| Formula | Space group | Case | Method | Remark | Result |
|---|---|---|---|---|---|
| Si | - | (Bi_Si–Se_Si) defect complex | DFT-r2SCAN | - | (+/0) defect level above the top of the valence band 0.66 eV |
| BeSe2Zn | I-42d | Va_Be | DFT-HSE06 | further charges may be stable | (-/2-) defect level above the top of the valence band 1.08 eV; (-/2-) defect level below the bottom of the conduction band 2.53 eV |
| monoclinic HfO2 | P2_1/c | (Mg_Hf–Ti_Hf) defect complex | PBE0 | Mg_Hf–Ti_Hf(-4) may not be converged | (3-/4-) defect level above the top of the valence band 6.04 eV |
| CuMg2InS4 | I-42m | Mg vacancy | r2SCAN with HSE06 band edges | further charges may be stable | (-/2-) defect level above the top of the valence band 1.51 eV; (-/2-) defect level below the bottom of the conduction band 0.89 eV |